DFT results

In2Ga4Te3S3 in Cm, monoclinic, atomically thin sheet, 1-layer slab | r2SCAN+D3(BJ)-ATM (remark: doubtful) | EA: 4.02 eV
gamma-CuTi-type TiAg, substitutional tin on the silver site, site fraction 1/16 | PBEsol | substitution energy E_sub: -0.31 eV
WSTe in F-43m, cubic, substitutional chlorine on the sulfur site, site fraction 1/16 | r²SCAN (remark: doubtful: the cells may differ in a second way, such as a distortion that only some of them made, so their differences needn't come from the stated change) | a: 10.28 Å | change in average atomic volume: -0.226 %
TaNbInC in P-6m2, hexagonal | PBEsol | volume per atom: 15.4 Å³ per atom
CoTl2GeO6 in R3, rhombohedral, substitutional lead on the thallium site (site 2 of 2), site fraction 1/8 | HSE06 (remark: doubtful: it includes the strain energy of another functional's geometry) | substitution energy E_sub: 0.06 eV
WCr2PtN in P4/mmm, tetragonal, neutral chromium vacancy defect, 40-atom cell, chemical potentials of the pure elements | MACE-MPA-0 (machine-learned potential) | energy of formation: 1.37 eV
RhAl3 in P63/mmc, hexagonal, (11-20) face, 10.6 Å slab | PET-OMAD-S (machine-learned potential) | surface energy: 1.28 J m⁻²
Mg2ZrTiO6 in R3 | PBEsol | median energy of optical transitions: 7.239 eV | ΔE_mix vs. R3c MgTiO3 and R3c MgZrO3: 11.94 meV/atom
NpO2F2 in R-3m, rhombohedral, atomically thin sheet, 2 layers thick | mBEEF | ionisation energy: 8.21 eV
V3Ga2 in P4/mbm, tetragonal, (100) face, 6.5 Å slab | HSE06 | vacuum work function: 4.47 eV
RbCdIrCl6 in P312, trigonal, (11-20) face, 9.8 Å slab | HSE06 | ionisation energy: 7.23 eV
Hf2ZrTiPd4Ge8 in I4mm | vdW-DF2 | calculated electronic band gap: 0.00 eV
InAlAs2 in Amm2, neutral Al-on-As antisite (next to 1 Al, 1 As and 2 In), 48-atom cell | HSE06 | D(E) averaged from about 0.4 eV below to about 0.4 eV above E_F: 0.242 states/eV per atom
PbSnSSe in Cm, monoclinic | HSE06 | calculated largest E_g near the Fermi energy: 1.224 eV | calculated HOMO-LUMO energy gap ΔE_HL: 1.224 eV
CsYIn2Br6 in R3, Cl substituting for Br (site 1 of 2), 1 in 18 | PBEsol | substitution energy E_sub: -0.31 eV
Sr2Zn3O5 in Immm, orthorhombic, (010) face, 6.3 Å slab | PBEsol | EA: 3.13 eV
BaTlSb in P63mc, hexagonal | PET-OMat-S (machine-learned potential) (remark: without LO-TO splitting) | highest-frequency Γ mode without LO–TO splitting: 121 cm^-1
GaAl2Sb3 in P2 | r²SCAN | a: 6.165 Å | lattice parameter b: 6.163 Å | unit-cell edge length c: 9.743 Å
MnAsSe4, substitutional titanium on the manganese site in a sheet, with 25% titanium | HSE06 | net spin magnetic moment per cell: 7.962 μ_B | largest local magnetic moment (spin contribution): 3.355 μ_B
Zr3S3Se2Te in Cm | MACE-MPA-0 (machine-learned potential) (remark: doubtful: it includes the strain energy of another functional's geometry) | formation energy per atom: -1.34 eV atom⁻¹
Ca2Zn2SiGe in P-6m2, hexagonal, neutral calcium vacancy defect, supercell size: 24 atoms | HISS | D(E) averaged from about 0.4 eV below to about 0.4 eV above E_F: 0.340 states/eV per atom
Bi3SbSeTe5 in R3m | r2SCAN+D3(BJ) | a: 4.322 Å | unit-cell edge length c: 61.78 Å
InAlGaN3 in Pmn21 | HSE06 | mean Al–neighbor distance (4 nearest neighbors): 1.901 Å
SrLaPSe in R3m, rhombohedral, neutral selenium-on-phosphorus antisite defect, supercell size: 28 atoms | PBEsol | calculated largest E_g near the Fermi energy: 0.829 eV | calculated HOMO-LUMO energy gap ΔE_HL: 0.000 eV